Simulation summary

At the LDA level, monoclinic AgCrTe2 in Cm (remark: not the ground state; doubtful: it includes the strain energy of another functional's geometry) shows an energy of formation of 0.11 eV/atom.

At the PBEsol level, tetragonal Cd3Zn2Te5 in I-4m2 shows an energy of formation of -0.38 eV/atom.

At the r2SCAN level, Co8Ru in I4/mmm shows an energy of formation of 0.03 eV/atom.

At the vdW-DF3-opt1 level, tetragonal AuAlS2 in I-42d shows an energy of formation of -0.70 eV/atom.

At the optB88-vdW level, orthorhombic TiHf2TaSi4 in Pmmm (remark: doubtful: it includes the strain energy of another functional's geometry) shows an energy of formation of -0.35 eV/atom.

At the PET-OMat-S (machine-learned potential) level, tetragonal Np2Rh2Zn in P4/mbm shows an energy of formation of -0.25 eV/atom.

According to vdW-DF-C09, tetragonal Pt2NiPdGe2 in P-4m2 (remark: doubtful: it includes the strain energy of another functional's geometry) has an energy of formation of -0.31 eV/atom.

At the PBEsol level, tetragonal CuAsSe4 in I41md shows an energy of formation of 0.18 eV/atom.

At the r2SCAN+D3(BJ) level, monoclinic AsS3F in Pc shows an energy of formation of -0.50 eV/atom.

According to HSE06, tetragonal Mg4In3Cd in P4/mmm (remark: doubtful: it includes the strain energy of another functional's geometry) has an energy of formation of -0.11 eV/atom.

According to PBEsol, trigonal Au4In3Sb3 in P3m1 has an energy of formation of -0.13 eV/atom.

According to WC, La2VAlO6 in P4/mmm (remark: doubtful: it includes the strain energy of another functional's geometry) has an energy of formation of -3.17 eV/atom.

According to PBEsol, rhombohedral Ga3Al5P7As in R3m has an energy of formation of -0.49 eV/atom.

At the WC level, cubic Cr3In in Pm-3n shows an energy of formation of 0.38 eV/atom.

At the MACE-MPA-0 (machine-learned potential) level, trigonal LaSnSbO6 in P-31m shows an energy of formation of -2.30 eV/atom.

At the GAM level, orthorhombic Hg4SnSe2Te3 in Imm2 (remark: doubtful: it includes the strain energy of another functional's geometry) shows an energy of formation of 0.13 eV/atom.

At the vdW-DF-cx level, triclinic C38H52N2Te2 in P-1 (remark: doubtful: it includes the strain energy of another functional's geometry) shows an energy of formation of -0.01 eV/atom.

At the OFR2 level, tetragonal Co4CdIn3 in P4/mmm (remark: doubtful: it includes the strain energy of another functional's geometry) shows an energy of formation of 0.19 eV/atom.

At the RPA@r2SCAN level, monoclinic YRuH6 in C2/m shows an energy of formation of -0.10 eV/atom.

According to AM05, tetragonal V5MnFe4 in P4/mmm (remark: doubtful: it includes the strain energy of another functional's geometry) has an energy of formation of -0.08 eV/atom.

According to LDA, tetragonal MnFePd2Ni4 in P4/mmm (remark: doubtful: it includes the strain energy of another functional's geometry) has an energy of formation of -0.01 eV/atom.

At the LDA level, orthorhombic thallium(I) orthovanadate in Imm2 (remark: doubtful: it includes the strain energy of another functional's geometry) shows an energy of formation of -1.67 eV/atom.

According to optB88-vdW, cubic Ni4AgSe8 in F-43m (remark: doubtful: it includes the strain energy of another functional's geometry) has an energy of formation of -0.09 eV/atom.

According to LDA, Y4Bi2Se9 in P-1 (remark: doubtful: it includes the strain energy of another functional's geometry) has an energy of formation of -1.40 eV/atom.

According to PBEsol, tetragonal W2IrPtNi2 in P4mm has an energy of formation of -0.05 eV/atom.

According to PBEsol, tetragonal CsLiZnS2 in I-4m2 has an energy of formation of -1.17 eV/atom.

At the MACE-MPA-0 (machine-learned potential) level, tetragonal HfNb5CrN7 in I4mm shows an energy of formation of -1.00 eV/atom.

According to PBEsol, trigonal RbZnInCl6 in P312 has an energy of formation of -1.39 eV/atom.

At the PBEsol level, monoclinic Rb2LaInO4 in P2/m shows an energy of formation of -2.08 eV/atom.

At the r2SCAN level, Pb3HgTe4 in P1 shows an energy of formation of -0.38 eV/atom.

At the r2SCAN level, cubic Cr4AgHgSe8 in F-43m shows an energy of formation of -0.68 eV/atom.

According to HSE06, monoclinic Cs3KAg2P2 in Pm has an energy of formation of -0.33 eV/atom.